Calculated properties

We ran r2SCAN on Y on C's site in 4H-SiC (P63mc) (on the 2a site with 4 Si neighbours at a mean 1.89 Å) and found that its μ_Y in the PAW sphere at defect charge state q = +4 is 0.18 μ_B and its μ_Y in the PAW sphere at defect charge state q = +2 is 0.28 μ_B.